Computed values

Ca2RhIr3Ga4 (P-4m2) was studied in r2SCAN meta-GGA, where its absorption cross section per unit volume of a small sphere in water from 400 to 700 nm equals 17 μm²/μm³ and its absorption cross section per unit volume of a small sphere in water from 700 to 1350 nm equals 5.0 μm²/μm³.
Within r2SCAN meta-GGA, Co2Ni4Pt3 (C2/m, #12) is found to have a nearest-neighbour spacing d(Co–Co) of 2.49 angstrom, a nearest-neighbour spacing d(Ni–Ni) of 2.51 angstrom, a first-neighbor distance r(Co–Pt) of 2.54 angstrom and a first-neighbor distance r(Ni–Pt) of 2.54 angstrom.